First-principles data

We ran BLYP on Hf2RuRh [P4/mmm] and found that its lowest optical phonon at the zone centre (negative if imaginary) is 74.92 cm⁻¹.